Formula & Space group & Case & Functional & Remark & Result \\
\hline
polar Pca2₁ orthorhombic Hf0.5Zr0.5O2 & - & (101) film, +1% biaxial strain, Hf16Zr16O64 SQS cell, homogeneous polarization switching with polar and spacer layers interchanged & PBEsol & the same calculation in r2SCAN+rVV10 missed its lab check; another path to the same state is lower; real films switch at far lower fields & Ec,int from the path's maximum slope, forward direction 16.4 MV/cm; Ec,int from the path's maximum slope, backward direction 15.9 MV/cm \\
interstitial H near the Al2O3/InAs(001) interface, the InAs being In-terminated & - & 7.1 Å into the InAs from interface 1, the upper cation-terminated (001) face of InAs against Al2O3, bonded to 1 As at charge +1, bonded to 1 In at charge -1 & HSE06 & one site in one model; one charge is only metastable; this method missed its lab check; includes rebonding & trap energy ET − Ev in InAs band-edge reference, vertical transition 0 → +1 0.58 eV; structural relaxation energy after vertical charging, q = 0 to q = +1 0.76 eV; total mass-weighted displacement, +1/0 9.2 amu^½ Å \\
monolayer CuInP2Se6 with a CuInP2S6-type structure & - & at -4% biaxial strain, relaxed from a polar start, dipole pointing down & r2SCAN+rVV10 & not checked against measurements; it has no polar well & min. Cu-Se bond length (Cu CN 6) 2.61 Å; longest Cu–Se bond length (6-fold coordinated Cu) 2.64 Å; min. In-Se bond length (In CN 6) 2.73 Å; longest In–Se bond length (6-fold coordinated In) 2.74 Å \\
a-SiO2 (1.4 free OH nm⁻²) & - & etch step (*O)3Si(OH) + HF(g) + H2O(g) → (*O)3SiF + H2O(g) + H2O(g) (HF replacing OH, with H2O as the proton's relay), scission of the 1.62 Å bond at the Si with starting Si-O bonds of 1.62, 1.63, 1.65 and 1.66 Å, in-plane cell area 1.45 nm² & r2SCAN+rVV10 & one patch of a glass that a learned potential made; one site of one small amorphous model; the surface is metastable, as it has a lower form & E_HOMO (slab, before reaction, vs. vacuum) -8.00 eV; lowest unoccupied orbital energy of the initial slab on the absolute vacuum scale -2.21 eV; E_HOMO − E_vac of the slab (after the step, any gaseous product desorbed) -8.06 eV; vacuum-aligned lowest unoccupied level of the product slab, free of gaseous products -2.28 eV \\
bond scission in adsorbed SiI3 yielding SiI2* + I* on the Si/Ti-terminated (131) plane of the C54 polymorph of TiSi2 (Miller indices for a < b < c) & - & - & harmonic transition-state theory on optB88-vdW//rev-vdW-DF2 & the same calculation in rev-vdW-DF2 missed its lab check on barriers & log10 of the rate constant of the forward reaction in s⁻¹ at 200 °C 12.3; log10 of the rate constant of the forward reaction in s⁻¹ at 300 °C 12.3; log10 of the rate constant of the forward reaction in s⁻¹ at 400 °C 12.3; log10 of the backward rate constant in site⁻¹ s⁻¹ at 300 °C and unit coverages 8.6 \\
a-InGaZnO (In:Ga:Zn = 2:1:1) & - & O atom (neighbours Ga at 1.91 Å (which has 4 O), Zn at 1.96 Å (4 O), In at 2.24 Å (6 O), In at 2.33 Å (6 O); 2.3 Å from the defect) at an O vacancy (charge +2; the missing O was bonded to 1 In and 2 Ga; nearest metals In at 2.0 Å, Ga at 2.6 Å, Ga at 2.7 Å, Zn at 3.1 Å and Zn at 3.3 Å), broadening width 1 eV, energies corrected to reproduce the experimental peak in ZnO & r2SCAN with half a core hole & such values missed their lab check; a learned potential made the glass & O K-edge absorption onset at a cross section of 0.25 Mb 531.23 eV; spectral centroid Ec of the oxygen K-edge absorption in the range 528 to 548 eV 538.83 eV; O K-edge XAS peak position (1st of 5 peaks) 533.8 eV; photon energy of O K-edge absorption peak 2 of 5 535.9 eV; photon energy at the 3rd of 5 O K-edge absorption maxima 538.6 eV; oxygen K-edge absorption peak energy (4th of 5 peaks) 541.3 eV \\
outward diffusion of S at the Cu(100) surface & - & 1.7 S atoms/nm², from its most stable site 2.15 to 4.3 Å deep to that on the surface & r2SCAN+rVV10 on rescaled rev-vdW-DF2 geometries & not checked against measurements; the saddle leads to a state with a displaced host atom & effective barrier for the overall process, ZPE not included 0.13 eV \\
AlN & - & gold substitutional on aluminum, charge state 0, 2 unpaired spins, defect concentration 1e20 cm⁻³, isotropic average & PBEsol (partly with r2SCAN force constants) + T-matrix and Boltzmann transport & the same calculation in r2SCAN missed its lab check; leaves out scattering by the defect's spin or reorientation; rough, as its electronic state depends on the k-points; sensitive to a small gap between the defect's levels & lattice thermal conductivity suppression (1 − κL/κL,0) at 300 K 74 %; excess thermal resistivity at 300 K 9.3 m K/kW \\
amorphous In-Ga-Zn oxide (In:Ga:Zn = 2:3:1) & - & In atom (with a share of the trapped electrons; neighbours O at 2.05, 2.16, 2.27 and 2.29 Å; nearest metal Ga at 2.57 Å; 3.15 Å from the defect) at interstitial H (charge -1; as a hydroxyl; nearest metals Ga at 2.3 Å, Zn at 2.5 Å, Zn at 2.8 Å, Ga at 2.9 Å and In at 2.9 Å) & HSE06 on r2SCAN geometries & such values missed their lab check, which had only other elements; a learned potential made the glass; it may ionize in a larger cell; metals trap two of the electrons, and in HSE06 such forms are almost never as stable as charge +1 & ¹¹⁵In C_Q -425 MHz; EFG asymmetry parameter η 0.35 \\
Ge4SeS3 & P-1 & interstitial F, an ordered alloy & HSE06 & a lower state may be missing; this method missed its lab check & highest stable charge state 1 e; minimum stable charge q_min -1 e \\
gas-phase dissociative ionization e⁻ + Ru(vtms)(CO)3 → Ru(CO)3⁺ + SiMe3(vinyl) + 2 e⁻ & - & vtms: vinyltrimethylsilane & r2SCAN-D4//ωB97X-D3(BJ) & not checked against measurements & 0 K thermochemical limit for the reaction 9.46 eV \\
reaction Co(tmeda)Cl2(g) + 1/2 Si2H6(g) → Co(s) + CH3N(CH3)CHCHN(CH3)CH3(g) + SiCl2(g) + 5/2 H2(g) & - & tmeda: tetramethylethylenediamine & optB88-vdW//rev-vdW-DF2 & this method missed its lab check, putting depositions too far uphill & electronic energy change of the reaction, ΔE 1.61 eV; Gibbs free energy change at 200 °C for gaseous reactants and products each at 1 bar -0.72 eV; Gibbs free energy change at 300 °C for gaseous reactants and products each at 1 bar -1.13 eV; Gibbs free energy change at 400 °C for gaseous reactants and products each at 1 bar -1.53 eV \\
anatase TiO2 co-doped with 1 Sc on Ti and 1 Cl on O sites per 16 formula units & - & most stable configuration found, fully relaxed, Pm symmetry, ideal anatase axes, a ≤ b & PBEsol & not checked against measurements; the cell is polar, so this may be a frozen ferroelectric's response; includes local shifts around the defects & ionic polarization P_ion (nominal charges) 5.3 μC/cm² \\
β-Si3N4 & - & complex formed by an oxygen substitutional on nitrogen and a silicon-on-nitrogen antisite defect, charge -1, spin 1/2, on the N site with 3 Si at a mean 1.74 Å and the N site with 3 Si at a mean 1.74 Å, about C1 symmetry, nucleus: Si with 3 N at 1.75 to 1.76 Å and 1 Si at 2.19 Å, 2.86 Å from the atom with the most spin & PBEsol on HSE06 geometries & the isotropic part lacks core polarization & isotropic hyperfine constant a(²⁹Si) -43.0 MHz; ²⁹Si anisotropic HFCC A_aniso (A∥ = A_iso + 2A_aniso) -2.53 MHz \\
non-crystalline Ga-Zn oxide of metal composition Ga:Zn = 5:1 & - & O atom (bonded to 3 Ga and 1 Zn at 1.96 to 2.06 Å), sample 4, generated by quenching, no defect introduced & HSE06 on r2SCAN geometries & such values missed their lab check; a learned potential made the glass & C_Q (e²qQ/h) of ¹⁷O -2.86 MHz \\
gaseous PdF(acac)⁻ & - & anion of: (acetylacetonato)fluoropalladium & ωB97M-V//ωB97X-D3(BJ) & - & multiplicity of the most stable spin state 2 \\
Si-Ge bond breaking by HF2⁻(aq) in SiGe modeled as a Si(GeH3)(OH)2-GeH3 cluster & - & +1 explicit H2O, [etchant] = 1 M, associative route & LC-ωPBE-D3(BJ)/SMD//B3LYP-D4 & this method missed its lab check; with so few waters the separated reactants lie too high, so the etchant seems too reactive & relative free energy of the product complex (PC) at 25 °C, with the sum of the isolated reactants set to zero -74.4 kJ mol⁻¹ \\
aqueous cleavage of the Ga-O bond of Ga(OH)2(H2O)-OZn(OH)(H2O)2 (a cluster model of an oxide of In, Ga, Zn or Sn, such as IGZO or ITO) by HF with H3O⁺ & - & pathway with the new ligand coordinating to the metal first, 3 additional explicit waters, preformed etchant complex at 1 mol/L & PBE0-D3(BJ)/SMD//B3LYP-D4 & this method missed its lab check; a structure keeps a stray imaginary mode; includes the metal's uptake of water; the metal may hold too few waters; forms with a further bridge, which can be much lower, were left out & relative free energy of the product complex (PC) at 25 °C, with the sum of the isolated reactants set to zero -84.0 kJ mol⁻¹ \\
ZnO & - & complex formed by a silver substitutional on zinc and an aluminum substitutional on zinc, ground-state configuration in each charge state & r2SCAN & not checked against measurements & (+1/0) thermodynamic transition level above the valence band edge 0.13 eV; pressure coefficient of the energy separation from the VBM up to the (+1/0) level -5 meV/GPa; shift per unit pressure of the (+1/0) trap depth measured from the conduction band edge, EC − ET 15 meV/GPa \\
Si(100)-(2×1):H with one H per dimer atom & - & etch step (*Si)2(*SiH)SiH + H2O2(g) → (*Si)(*SiH)SiH(OH) + *Si(OH) (H2O2 breaking the Si-Si back bond; doped with P; P in place of a subsurface Si, two bonds from the site), in-plane cell area of 1.18 nm² & r2SCAN+rVV10 & a state is metallic, and so sensitive to the k-mesh & zero-point vibrational energy (ZPVE) correction to the pre-reaction adsorption energy 0.04 eV \\
reaction of WO(OH)F3 with H2O to form WO(OH)2F2 and HF in the gas phase & - & - & ωB97M-V//ωB97X-D3(BJ) & - & Eckart tunnelling factor κ at 100 °C for the highest TS 1; Eckart tunnelling factor κ at 200 °C for the highest TS 1; Eckart tunnelling factor κ at 300 °C for the highest TS 1; Eckart tunnelling factor κ at 400 °C for the highest TS 1 \\
(001)-oriented polar orthorhombic Hf0.5Zr0.5O2 (space group Pca2_1) between short-circuited (110)-oriented tungsten electrodes & - & 8-cation-layer film, cation-ordered, strained bcc W electrodes matching the film, abrupt single domain, cubic fluorite taken as zero polarization, Ru in place of W in the top electrode's first plane, the top interface at the head of P & LDA on r2SCAN+rVV10 geometries & not checked against measurements; an electrode reconstructed & E⊥ in the film (normal to the film plane, negative if opposing P) 4.7 MV/cm \\
InP & - & complex formed by a phosphorus vacancy defect and an interstitial hydrogen atom, charge +1, spin 1/2, about Cs symmetry, nucleus: P with 4 In at 2.54 to 2.56 Å, 2.56 Å from the atom with the most spin, mean of 2 alike & r2SCAN on HSE06 geometries & this charge is never the stable one & Voronoi atomic spin population ρ 0.077 electrons \\
non-crystalline In-Ga oxide of metal composition In:Ga = 1:2 & - & O atom (of a hydroxyl; neighbours Ga at 1.92 Å (which has 5 O), Ga at 2.04 Å (5 O); H at 0.973 Å; 0.97 Å from the defect) at interstitial H (charge +1; as a hydroxyl; nearest metals Ga at 2.4 Å, Ga at 2.4 Å, Ga at 2.7 Å, Ga at 2.8 Å and Ga at 3.0 Å) & r2SCAN with half a core hole & such values missed their lab check; a learned potential made the glass; includes a lasting rearrangement of the glass & change in oxygen K-edge X-ray absorption onset energy from that of the same atom without the defect 1.77 eV; change in oxygen K-edge X-ray absorption centroid energy from that of the same atom without the defect 1.29 eV \\
Al(N(CH3)2)3 adsorbed on Al/Ni-terminated NiAl(110) precovered with 3.7 PF3 per nm² & - & A = 1.64 nm² & r2SCAN+rVV10//rev-vdW-DF2 & the same calculation in rev-vdW-DF2 missed its lab check on clean surfaces; the layer rearranges into a higher form than its reference, and a lower one may exist & adsorption energy, with more negative values meaning stronger binding -1.70 eV; adsorption energy relative to that on the clean surface (positive = destabilized) 1.06 eV \\
amorphous InGaZnO4 with 6.9 OH/nm² & - & reaction O-WCl4* + H2O → O-WCl3(OH)* + HCl (co-reactant's ligand exchange; following O-H* + WCl5 → O-WCl4* + HCl; the grafted W is bonded to one O and one OH of the surface), surface supercell of 1.16 nm² & transition-state theory on RPBE//r2SCAN+rVV10 & r2SCAN+rVV10 missed its lab check on barriers; a higher saddle may lie on the way; a lower path may exist; one patch of a glass that a learned potential made; the barrier may be largely the molecule's release from another site; the reference surface relaxed to a lower form; the starting fragment isn't quite the equation's & log10 of the gas-surface reaction rate in s⁻¹ per free site at a reactant gas pressure of 1 Torr and 200 °C -9.3; log10 of the gas-surface reaction rate in s⁻¹ per free site at a reactant gas pressure of 1 Torr and 300 °C -7.5; log10 of the gas-surface reaction rate in s⁻¹ per free site at a reactant gas pressure of 1 Torr and 400 °C -6.2; log10(k/s⁻¹) from the adsorbed state at 100 °C -3.4; log10(k/s⁻¹) from the adsorbed state at 200 °C 0.0; log10(k/s⁻¹) from the adsorbed state at 300 °C 2.2 \\
amorphous In-Ga oxide (In:Ga = 2:1) & - & O atom (bonded to 3 In and 1 Ga; 2.64 Å from the defect) at an O vacancy holding two H (charge +2; as one H on metal and a hydroxyl; the missing O was bonded to 1 In and 2 Ga; nearest metals Ga at 2.0 Å, Ga at 2.1 Å, In at 2.4 Å, In at 3.0 Å and Ga at 3.7 Å) & HSE06 on r2SCAN geometries & such values missed their lab check; a learned potential made the glass; the sign means little, as η is near 1 & C_Q (e²qQ/h) of ¹⁷O 1.81 MHz \\
non-crystalline In-Zn oxide of metal composition In:Zn = 1:5 & - & O atom (bonded to 1 In and 3 Zn; 3.70 Å from the defect) at interstitial H (charge -1; as a hydroxyl; nearest metals Zn at 2.0 Å, Zn at 2.3 Å, Zn at 2.5 Å, Zn at 2.5 Å and Zn at 2.8 Å) & LAK on r2SCAN geometries & such values missed their lab check; a learned potential made the glass; it may ionize in a larger cell; metals trap two of the electrons, and in HSE06 such forms are almost never as stable as charge +1 & C_Q (e²qQ/h) of ¹⁷O 1.56 MHz \\
MgZn7Se8 & F-43m & Nb on Mg's site, an ordered alloy & G0W0@r2SCAN + r2SCAN relaxation energies & less sure for a partly filled d or f shell; a charge may not be stable; an unsure finite-size correction; the host's gap may be too narrow; not converged with the cell's size; not checked against measurements & (+3/+2) thermodynamic transition level above the valence band edge 0.47 eV \\
amorphous In-Ga oxide (In:Ga = 1:1) & - & O atom (bonded to 2 In and 1 Ga; 2.72 Å from the defect) at an O vacancy (charge +2; the missing O was bonded to 1 In and 2 Ga; nearest metals Ga at 1.8 Å, In at 1.9 Å, Ga at 2.9 Å, Ga at 3.2 Å and In at 3.7 Å) & HSE06 on r2SCAN geometries & such values missed their lab check; a learned potential made the glass & C_Q (e²qQ/h) of ¹⁷O 5.71 MHz \\
hexagonal WC & P-6m2 & WC prototype, isotropic in-plane tensile strain in (0001), out-of-plane dimension relaxed & PBEsol & past the first instability in r2SCAN & mean in-plane Cauchy stress at a biaxial strain of 16% 70.9 GPa; mean in-plane Cauchy stress at a biaxial strain of 18% 72.3 GPa; mean in-plane Cauchy stress at a biaxial strain of 20% 72.2 GPa; mean in-plane Cauchy stress at a biaxial strain of 22% 68.9 GPa \\
(001) SrTiO3/LaScO3 perovskite SL & - & 1/1 cation-layer sequence, fully relaxed, Pc symmetry, pseudocubic axes ordered a ≤ b & PBEsol & the same calculation in PBEsol on the r2SCAN+rVV10 structure missed its lab check & optical dielectric constant along the a axis 5.34; bb component of the electronic dielectric tensor 5.34; electronic (ion-clamped) permittivity along c 5.36 \\